According to HSE06-D3(BJ)//r2SCAN+rVV10, butyl(dimethylamino)dimethylsilane adsorbed on amorphous Al₂O₃ film surface with an areal OH density of 7.2/nm² (supercell area of 2.22 nm²) (remark: not checked against measurements; one patch of a glass that a learned potential made; the slab has a lower form) has an adsorption energy for molecular (undissociated) adsorption, negative if favorable of -1.47 eV.
According to rev-vdW-DF2//r2SCAN+rVV10, tetrakis(tert-butoxo)hafnium adsorbed on a full inhibitor layer of trimethoxy(propyl)silane (bound by Si(nPr)(OMe)3 + H* → SiC5H13O2* + CH4O; 2.8 per nm²) on amorphous SiO₂ film surface with an areal OH density of 4.1/nm² (supercell area of 1.45 nm²) (remark: not checked against measurements; one patch of a glass that a learned potential made; the slab has a lower form) has an adsorption energy for molecular (undissociated) adsorption, negative if favorable of -0.79 eV.
At the HSE06-D3(BJ)//r2SCAN+rVV10 level, RuO4 adsorbed on a full inhibitor layer of methanesulfonic acid (bound by MeSO3H + NH2* → CH3SO3* + NH3; 3.4 per nm²), less one molecule per cell, on amorphous Si₃N₄ with 4.3×10¹⁴ cm⁻² NH₂ and 4.3×10¹⁴ cm⁻² NH (supercell area of 1.16 nm²) (remark: not checked against measurements; one patch of a glass that a learned potential made; the slab has a lower form) shows an adsorption energy for molecular (undissociated) adsorption, negative if favorable of -0.67 eV.
According to rev-vdW-DF2//r2SCAN+rVV10, (tert-butyl)(dimethylamino)dimethylsilane adsorbed on Ru (0001), bare (supercell area of 1.01 nm²) (remark: this method missed its lab check on desorption) has an adsorption energy for molecular (undissociated) adsorption, negative if favorable of -0.98 eV.
According to rev-vdW-DF2//r2SCAN+rVV10, Mo(CO)6 adsorbed on a full inhibitor layer of trichloro(propyl)silane (bound by Si(nPr)Cl3 → SiC3H7* + 3 Cl*; 1.3 per nm²) on W (110), bare (supercell area of 1.48 nm²) (remark: not checked against measurements; the adsorbed molecule has taken so much charge that it has all but reacted; the inhibitors move aside, over an unknown barrier) has an adsorption energy for molecular (undissociated) adsorption, negative if favorable of -2.93 eV.
At the optB88-vdW//r2SCAN+rVV10 level, WCl5 adsorbed on Cu (111), bare (supercell area of 0.88 nm²) (remark: not checked against measurements) shows an adsorption energy for molecular (undissociated) adsorption, negative if favorable of -1.93 eV.
At the optB88-vdW//r2SCAN+rVV10 level, WF6 adsorbed on clean TiN(100) (supercell area of 1.16 nm²) (remark: not checked against measurements) shows an adsorption energy for molecular (undissociated) adsorption, negative if favorable of -3.18 eV.